Computed values

With r2SCAN+rVV10, we obtain for a neutral interstitial B atom (Bᵢ) in hexagonal Laves phase HfAl₂ (36-atom simulation cell, Al-rich chemical potentials) (remark: doubtful: it includes the strain energy of another functional's geometry) a formation energy of 2.35 eV.
Calculations on the neutral Ge vacancy (V_Ge) (site 6 of 9) in ordered Ge₀.₉Si₀.₁ (space group Cm, No. 8) (30-atom simulation cell, Si-rich chemical potentials) with PET-OMat-S (machine-learned potential) yield a formation energy of 2.38 eV.
With DFT (LDA), we obtain for a neutral Zr interstitial in ZrO2 (space group P42/nmc) (24-atom cell, O-rich) (remark: doubtful: it includes the strain energy of another functional's geometry) a formation energy of 13.13 eV.
With DFT-PBEsol, we obtain for the neutral Au vacancy (V_Au) (next to 2 Ag, 6 Au and 3 In) in Au₃AgIn (space group P3m1, No. 156) (30-atom simulation cell, with respect to the elemental phases) (remark: doubtful) a formation energy of 0.76 eV.
With DFT-PBEsol, we obtain for the neutral O vacancy (V_O) (site 4 of 6) in ordered Li₂CdSi₀.₅Ge₀.₅O₄ (space group Pm, No. 6) (32-atom simulation cell, with respect to the elemental phases) a formation energy of 3.62 eV.
Calculations on the neutral S vacancy (V_S) in a sheet of ZrS₂ (36-atom simulation cell, Zr-rich chemical potentials) with DFT-PBEsol yield a formation energy of 0.47 eV.
Calculations on the neutral O vacancy (V_O) (next to 6 Mg) in Mg₂ZnO₃ (space group P3̄m1, No. 164) (24-atom simulation cell, with respect to the elemental phases) with PBE+D3(BJ) yield a formation energy of 6.94 eV.
With PBE+D3(BJ), we obtain for the neutral W vacancy (V_W) in ordered Mo₀.₅W₀.₅S₀.₅Se₁.₅ (space group P3m1, No. 156) (24-atom simulation cell, with respect to the elemental phases) a formation energy of 4.78 eV.
With SevenNet-l3i5 (machine-learned potential), we obtain for a neutral O interstitial in 4H-Cu (space group P63/mmc) (36-atom cell, from the pure elements) a formation energy of 0.22 eV.
With DFT-r2SCAN, we obtain for a neutral Al-on-Cu antisite (Al_Cu) in TiCuAl₄ (space group Cmmm, No. 65) (24-atom simulation cell, with respect to the elemental phases) a formation energy of 0.80 eV.
With MACE-MPA-0 (machine-learned potential), we obtain for the neutral O vacancy (V_O) (site 1 of 6) in ordered Hf₀.₂₅Zr₀.₇₅O₂ (space group Pmm2, No. 25) (24-atom simulation cell, with respect to the elemental phases) a formation energy of 5.73 eV.
With PET-OMat-S (machine-learned potential), we obtain for a neutral Pt-on-Si antisite (5-fold site) in YPt2Si2 (space group P4/nmm) (30-atom cell, from the pure elements) a formation energy of 1.57 eV.